crystal, system, theory, remark, energy measured from that of the AbA BaB registry [meV per unit cell], interlayer separation measured between the facing planes of atoms [Å], electrostatic potential offset between vacuum plateaus (top minus bottom) [mV]
bilayer of H-MoSeTe (Se-Mo-Te from the bottom) with its upper layer shifted 5/6 of the cell's long diagonal from AbA AcA stacking, "sites lettered from the bottom, anions in capitals, AbA BaB is at 1/3", r2SCAN+rVV10, not checked against measurements, 58.06, 3.775, 1438.5